Simulation summary

Calculations on HfNBr on PtSeS with HSE06 with r2SCAN's spin-orbit shift yield a computed band gap of PtSeS of 2.11 eV and a computed band gap of HfNBr of 2.97 eV.
With r2SCAN+rVV10 with HSE06 band edges, we obtain for cubic Cu(100)/trigonal Cs2PtC2(11-20) (remark: this method failed a lab check: a barrier's change between two metals on one substrate) a Φ_Bn of 0.593 eV and a Φ_Bp of 0.921 eV.
Calculations on hexagonal V2AlC(0001)/monoclinic AlGa3N4(010) [wurtzite (11-20)] with r2SCAN+rVV10 (remark: this method failed a lab check: work of separation) yield a W_sep of 3.26 J/m2.
With r²SCAN, we obtain for SiO2/HfO2 (amorphous, oxide dipole layer with Ge/Po = 75/25) (remark: a learned potential made the glass) an additional thickness of 2.84 angstrom and a formation energy E_f per cation (crystalline oxide reference) of 0.278 eV.